Simulation summary

Crystal  Symmetry  System  Theory  Remark  Result  experiment
alpha-quartz GeO2  P3_221  -  PBE0@PBE  -  calculated electronic band gap 5.82 eV  band gap = 6.6 eV (hexagonal, quartz type)
HfSe2 (001)  P2_1/c  9.9 Å film  GGA-PBEsol  doubtful: it includes the strain energy of another functional's geometry  surface energy 0.69 J/m^2  -